Simulation summary

Compound, System, Theory, Remark, Largest kinetic energy acquired by a recoiling N atom of the target [eV], Largest kinetic energy acquired by a recoiling H atom of the target [eV], Largest kinetic energy acquired by a recoiling Cl atom of the target [eV]
β-Si3N4(0001) with 6.0 NH2 and 6.0 NH per nm² after 6.0 NH2 per nm² were exchanged for Cl, "one impact of a neutral 25 eV Ar atom, θ_i = 0°, b = 0.08 Å from H at +0.7 Å and 0.49 Å from N at −0.1 Å relative to the top, T_slab = 0 K", r2SCAN molecular dynamics, "one trajectory, not a mean", 4.81, 3.10, 0.53